1. reaction Si₂Cl₆* → SiCl₂SiCl₃* + Cl* on Ni-terminated δ-Ni₂Si(100) (axes b < a < c) precovered with 3.8 CO per nm², supercell area of 1.05 nm²: harmonic transition-state theory on rev-vdW-DF2 (remark: this method missed its lab check on clean surfaces' barriers; the layer rearranges into a higher form than its reference, and a lower one may exist; any barrier to entering the layer is left out; DFT didn't follow the whole path; may be too fast, as any rise to the separated fragments isn't counted) log10 of the reactive sticking coefficient at 300 °C, neglecting site blocking by the layer -3.9
2. amorphous indium gallium zinc oxide (In:Ga:Zn = 1:3:2 in atomic ratio) with interstitial chlorine: HSE06 hybrid DFT (remark: a learned potential made the glass; not checked against measurements; a lower hop is often missed; one hop doesn't show how mobile it is) σ_site of the lowest single-jump barrier for Cl migration, charge -1 0.70 eV